{"formula": "gaseous [BMe2(OH)]2", "xc": "PBE0-D3(BJ)", "interatomic distance between the two central atoms [Å]": 4.443}